Calculated properties

1. the gas-phase reaction BiH2(OtBu) → BiH2 + OtBu: a collision-limit estimate on ωB97M-V//PBE0-D3(BJ) (remark: not checked against measurements) log10 of an upper bound on the high-pressure rate constant in s⁻¹ (200 °C) -6.5, log10 of an upper bound on the high-pressure rate constant in s⁻¹ (300 °C) -2.2, log10 of an upper bound on the high-pressure rate constant in s⁻¹ (400 °C) 0.8
2. zincblende ZnSe (F-43m), Mg_i center, using elemental reference phases for the atomic chemical potentials: rev-vdW-DF2 with HSE06 band edges (remark: a lower state may be missing; not checked against measurements) formation energy with Fermi level in mid gap 0.39 eV, most stable charge with Fermi level in mid gap 2 e